DFT results

Formula	Space group	Case	Theory	Remark	Result
tetragonal GaRu2YSi	I4mm	-	MACE-MPA-0 (machine-learned potential)	without LO-TO splitting	highest-frequency Γ mode without LO–TO splitting 353 cm-1
orthorhombic TaHfSi	Fmmm	-	DFT (PBEsol)	-	density of states within about 0.2 eV of the Fermi energy 0.545 states/eV per atom; G_H 123.0 GPa; isotropic Young's modulus in the Voigt–Reuss–Hill (VRH) scheme 302.1 GPa; directionally averaged bare plasma frequency 3.988 eV; orientation-averaged ρλ product 14.13 10⁻¹⁶ Ω m²; relative total energy (P4/nmm phase taken as zero) -7.61 meV/atom
Ba2MnZn2As2O2	I4/mmm	-0.5% biaxial strain in the (001) plane	AM05	-	density of states within about 0.2 eV of the Fermi energy 0.324 states/eV per atom; spin polarisation near the Fermi level -74.06 %; maximum site-projected spin moment 4.142 μB
monoclinic MgKBO3	C2/c	-	DFT-LDA	-	formation energy from the elements -2.74 eV/atom
cubic AlY3	Pm-3m	-	DFT (PBEsol)	-	bulk modulus B 53 GPa
trigonal Zn3CdSe3Te	P3m1	-0.75% uniaxial strain along [11-20]	optPBE-vdW	-	strain energy 0.216 meV/atom; uniaxial stress (tension positive) -0.335 GPa
V2Ag3	I4/mmm	-	PBEsol+SOC	-	density of states within about 0.2 eV of the Fermi energy 1.169 states/eV per atom
GeSi10C	P3m1	-3% biaxial strain in the (0001) plane	SOGGA	without LO-TO splitting	highest-frequency Γ mode without LO–TO splitting 714 cm-1